Within r2SCAN+rVV10 with HSE06 band edges, molybdenum(IV) telluride (P-6m2) (remark: only lower bounds) is found to have a p-type limit of EF − EV of -1.40 eV and an n-type doping limit below the CBM of -0.39 eV.

zinc monoselenide was studied in r2SCAN with HSE06 band edges, where its p-type limit of EF − EV equals -0.47 eV and its n-type doping limit below the CBM equals -0.15 eV.

Within r2SCAN with HSE06 band edges, Cu2HgSiSe4 (Pmn21) is found to have a p-type limit of EF − EV of 0.10 eV and an n-type doping limit below the CBM of 0.33 eV.

Within r2SCAN with HSE06 band edges, AsIrSb (P21/c) is found to have a p-type limit of EF − EV of -0.77 eV and an n-type doping limit below the CBM of -0.29 eV.

epsilon-molybdic anhydride was studied in r2SCAN+rVV10 with HSE06 band edges, where its p-type limit of EF − EV equals 1.45 eV.

CdSe2Zn (I-42d) was studied in r2SCAN+rVV10 with HSE06 band edges, where its p-type limit of EF − EV equals -0.34 eV and its n-type doping limit below the CBM equals -0.50 eV.

ZrO2 (P42/nmc) was studied in r2SCAN with HSE06 band edges, where its p-type limit of EF − EV equals 1.96 eV.

Li7NbO6 (R3) was studied in r2SCAN with HSE06 band edges (remark: The perfect crystal gains by a distortion that a defect or a carrier set off in another calculation, so it is probably unstable at 0 K, and these numbers are for the undistorted form), where its p-type limit of EF − EV equals 2.22 eV and its n-type doping limit below the CBM equals 0.89 eV.